Calculated properties

Compound & Symmetry & Case & Method & Remark & Result \\
\hline
Pt1 Ti4 & R-3m, no. 166 & on the lattice of V4Pt & DFT (r2SCAN) & without LO-TO splitting & highest zone-center phonon frequency 324 cm⁻¹ \\
Cs1 F6 La1 Pb1 & P3, no. 143 & - & SevenNet-0 (machine-learned potential) & without LO-TO splitting & highest zone-center phonon frequency 362 cm⁻¹ \\
Ag5 Pt1 & P4/mmm, no. 123 & - & WC & doubtful: it includes the strain energy of another functional's geometry & energy relative to the P-62m structure -4.75 meV/atom \\
Li2 Pb1 S3 & Imm2, no. 44 & - & EV93 & - & mean electron effective mass 0.53 electron masses \\
RbCrF6 & R-3 & - & mBJ & - & largest spin moment on one atom 0.818 μB \\
Co1 Fe1 Si1 Ti1 & I-4m2, no. 119 & - & PBEsol+DMFT & - & largest lasting moment of a d shell in the paramagnet 0.502 μB; largest instantaneous moment of a d shell 1.691 μB; mass enhancement of the quasiparticles 1.761 \\
F1 O2 Pd1 & C222$_{1}$, no. 20 & - & PET-OMat-S (machine-learned potential) & - & lowest optical phonon at the zone centre (negative if imaginary) 93.79 cm⁻¹ \\
ZrOsSn & P-62m & - & DFT (r2SCAN) & - & volume 19.3 Å³ per atom \\
TiIrAl2 & Cmmm & - & DFT (r2SCAN) & - & volume 14.9 Å³ per atom \\
TiSiC2 & R3m & +1% biaxial strain in the (0001) plane & SevenNet-l3i5 (machine-learned potential) & - & energy relative to the unstrained cell 2.455 meV/atom; mean in-plane stress, positive in tension 3.331 GPa \\
Bi1 Sc3 Te6 & R3m, no. 160 & - & SCAN0 & - & theoretical band gap 1.53 eV \\
Al1 C1 Ti3 & Pm-3m, no. 221 & -1.2% biaxial strain in the (001) plane & DFT (r2SCAN) & - & density 4.270 g/cm³; mean distance to the nearest neighbour 2.236 Å; shortest distance from C to its first shell of neighbours 2.059 Å; longest distance from C to its first shell of neighbours 2.095 Å; strain normal to the (001) plane 0.536 % \\
trigonal silver fulminate (AgNCO) & - & at 4 GPa & PBE0 & - & theoretical smallest direct gap 5.137 eV \\
ScInGaAl & Pmmm & - & SevenNet-l3i5 (machine-learned potential) & - & lowest optical phonon at the zone centre (negative if imaginary) 77.11 cm⁻¹ \\
MgScPt & Cmcm & -4.5% biaxial strain in the (001) plane & DFT (r2SCAN) & - & density of states within about 0.2 eV of the Fermi level 0.588 states/eV per atom; energy relative to the unstrained cell 44.00 meV/atom; mean in-plane stress, positive in tension -8.392 GPa \\
As2 K1 Ta1 & I-42d, no. 122 & +1.6% biaxial strain in the (001) plane & PET-OMat-S (machine-learned potential) & without LO-TO splitting & highest zone-center phonon frequency 284 cm⁻¹ \\
Al1 Ta1 Zr1 & Imma, no. 74 & - & DFT-PBEsol & - & lowest optical phonon at the zone centre (negative if imaginary) 78.00 cm⁻¹; electron-phonon coupling constant λ 0.658; electrons' mean free path at 300 K 2.563 nm \\
Ge2 Nb2 Ta1 Zr1 & P4mm, no. 99 & - & LAK & doubtful: it includes the strain energy of another functional's geometry & formation energy -0.48 eV per atom \\
N1 O1 Sb1 & Cc, no. 9 & - & DFT-PBEsol & - & lowest optical phonon at the zone centre (negative if imaginary) 128.8 cm⁻¹ \\
Mg2Hg3S5 & R-3m & - & hybrid DFT (HSE06) & - & formation energy -0.62 eV per atom \\
P1 Pt1 Y2 & Amm2, no. 38 & - & DFT (r2SCAN) & - & volume 21.7 Å³ per atom \\
Ga1 V1 & Cmcm, no. 63 & - & DFT-PBEsol & without LO-TO splitting & highest zone-center phonon frequency 316 cm⁻¹ \\
CaIr2SiPb & I4mm & - & N12 & - & density of states within about 0.2 eV of the Fermi level 0.336 states/eV per atom \\
Bi2 Cd1 K2 Sn1 & P3m1, no. 156 & on the lattice of K2PbSnBi2 & DFT (r2SCAN) & - & lowest optical phonon at the zone centre (negative if imaginary) 17.71 cm⁻¹ \\